Computed values

Q: What does HSE06 ΔSCF on r²SCAN+rVV10 geometries give for a C atom (bonded to 2 H, C and Al; one of 3 alike) of intact adsorbed AlEt3 on amorphous Si3N4 with areal densities of 4.3 × 10¹⁴ NH2/cm² and 4.3 × 10¹⁴ NH/cm² (θ = 0.86 nm⁻²) (remark: its lab check passed, but had no case like this; one small patch, and a learned potential made the glass; the surface is metastable, as it has a lower form)?
A: The C 1s XPS binding energy referred to the vacuum level of the surface before adsorption and calibrated to a single measured peak is 286.91 eV.

Q: What does PBEsol ΔSCF on r²SCAN+rVV10 geometries give for a C atom (in C7H8OSi; bonded to H and 2 C; one of 5 alike) of the adsorbed product of the step O-H* + O-SiPh(OMe)2* → (O)2SiPh(OMe)* + MeOH (earlier: SiPh(OMe)3 binds at O-H and loses OMe as MeOH) on amorphous SiO2 with 4.1 OH groups/nm² (θ = 0.69 nm⁻²) (remark: its lab check passed, but had no case like this; one small patch, and a learned potential made the glass; the surface is metastable, as it has a lower form; the product may have lower forms)?
A: The C 1s XPS binding energy referred to the vacuum level of the surface before adsorption and calibrated to a single measured peak is 290.34 eV.

Q: What does HSE06 ΔSCF on r²SCAN+rVV10 geometries give for a C atom (in C5H11O2; bonded to 3 H and C; one of 3 alike) of reacted tBuCOOH (turned into C5H11O2 (with H from the slab, on Si)) on H/Si0.5Ge0.5(100)-(2×1) with two H per dimer, one on each atom (θ = 0.82 nm⁻²) (remark: one random arrangement of the alloy; other products may be lower)?
A: The C 1s XPS binding energy referred to the vacuum level of the surface before adsorption and calibrated to a single measured peak is 289.72 eV.

Task: estimate the PBEsol ΔSCF on r²SCAN+rVV10 geometries result for a C atom (in CH3; bonded to 3 H, and to Si of the surface) of reacted InMe3 (split into C2H6ClIn (with Cl from the slab, with no bond to the surface) and CH3 (on Si)) on Si(111) slab with every first-layer Si singly terminated by Cl (θ = 0.87 nm⁻²) (remark: its lab check passed, but had no case like this; other products may be lower).
Answer: C 1s XPS binding energy referred to the vacuum level of the surface before adsorption and calibrated to a single measured peak 288.80 eV

Task: estimate the RPBE ΔSCF on r²SCAN+rVV10 geometries result for a C atom (bonded to O and S, and to 2 Ru of the surface) of intact adsorbed COS on clean RuAl(110) slab (θ = 1.00 nm⁻²) (remark: its lab check passed, but had no case like this; at best metastable, as a reacted form is lower).
Answer: C 1s binding energy (referenced to the Fermi level, calibrated to one measured line) 285.41 eV

Task: estimate the HSE06 ΔSCF on r²SCAN+rVV10 geometries result for a C atom (in C12H15HfO; bonded to H, 2 C and Hf; one of 8 alike) of the adsorbed product of the step O-Hf(MeCp)2(OMe)* + H2O → O-Hf(MeCp)2(OH)* + MeOH (earlier: Hf(MeCp)2Me(OMe) binds at O-H and loses Me as CH4) on hydroxylated m-HfO2(-111) with terminal and bridging OH coverages of 2.3 and 2.3 nm⁻² (θ = 0.76 nm⁻²) (remark: its lab check passed, but had no case like this; the product may have lower forms).
Answer: C 1s XPS binding energy referred to the vacuum level of the surface before adsorption and calibrated to a single measured peak 289.81 eV

Task: estimate the r²SCAN ΔSCF on r²SCAN+rVV10 geometries result for a C atom (bonded to O and 2 C; C-O 1.25 Å, C-C 1.39 to 1.54 Å) of intact adsorbed hexafluoroacetylacetone (enol) on amorphous Al2O3 with 7.2 OH groups/nm² (θ = 0.90 nm⁻²) (remark: its lab check passed, but had no case like this; one small patch, and a learned potential made the glass; the surface is metastable, as it has a lower form; less sure, as electrons probably drifted into a level that the hole pulls down).
Answer: C 1s XPS binding energy referred to the vacuum level of the surface before adsorption and calibrated to a single measured peak 293.07 eV

Q: What does r²SCAN ΔSCF on r²SCAN+rVV10 geometries give for a C atom (in C2H5Zn; bonded to 3 H and C) of the adsorbed product of the step ZnEt2 → ZnEt* + Et* on bare Ru(0001) (coverage 0.99 per nm²) (remark: its lab check passed, but had no case like this; the product may have lower forms; a charge-transfer final state, so the main line may lie higher)?
A: The C 1s binding energy (referenced to the Fermi level, calibrated to one measured line) is 284.11 eV.

Q: What does r²SCAN ΔSCF on r²SCAN+rVV10 geometries give for a C atom (bonded to 2 O and C, and to Si of the surface) of intact adsorbed acetic acid on bare NiSi (010) substrate (Pnma axes, b < a, c) (θ = 0.89 nm⁻²) (remark: its lab check passed, but had no case like this; the thin slab distorts; the surface is metastable, as it has a lower form; at best metastable, as a reacted form is lower)?
A: The C 1s binding energy (referenced to the Fermi level, calibrated to one measured line) is 286.84 eV.

Task: estimate the r²SCAN ΔSCF on r²SCAN+rVV10 geometries result for a C atom (in C8H21N2Si; bonded to 2 H, N and C; one of 4 alike) of reacted SiH2(NEt2)2 (split into C8H21N2Si (on Co and Si) and H (on Co)) on bare CoSi2(111), ending in a Si-Co-Si trilayer (coverage 0.91 per nm²) (remark: its lab check passed, but had no case like this; other products may be lower).
Answer: C 1s binding energy (referenced to the Fermi level, calibrated to one measured line) 285.94 eV

Task: estimate the PBEsol ΔSCF on r²SCAN+rVV10 geometries result for a C atom (bonded to 3 H and Si; one of 5 alike) of intact adsorbed SiMe3(NHSiMe3) on bare W(110) (coverage 0.88 per nm²) (remark: its lab check passed, but had no case like this; at best metastable, as a reacted form is lower; the hole is probably overscreened in this small cell; a charge-transfer final state, so the main line may lie higher).
Answer: C 1s binding energy (referenced to the Fermi level, calibrated to one measured line) 285.00 eV

Q: What does RPBE ΔSCF on r²SCAN+rVV10 geometries give for a C atom (in C3H9AlN; bonded to 3 H and N; one of 3 alike) of reacted AlH3(NMe3) (split into C3H9AlN (on Ir) and 3 × H (on Ir)) on clean Ir(111) surface (θ = 0.98 nm⁻²) (remark: its lab check passed, but had no case like this; other products may be lower; the hole is probably overscreened in this small cell; a charge-transfer final state, so the main line may lie higher)?
A: The C 1s binding energy (referenced to the Fermi level, calibrated to one measured line) is 287.60 eV.